{"compound": "HgZn3Se4", "space_group": "Pmn21", "method": "Boltzmann equation in r2SCAN+rVV10", "relative coherence contribution to the lattice thermal conductivity at 300 K (BTE, r2SCAN) [%]": 5.61, "anisotropy factor κ_lat(max)/κ_lat(min) at T = 300 K from the BTE with the r2SCAN meta-GGA": 1.25, "lattice thermal conductivity along the least conductive direction at 300 K (BTE, r2SCAN) [W/(m·K)]": 2.27, "average frequency-normalised phonon linewidth at 300 K (Boltzmann transport, r2SCAN) [%]": 2.43, "average κ_lat (r2SCAN+vdW, 300 K) [W/(m·K)]": 2.6}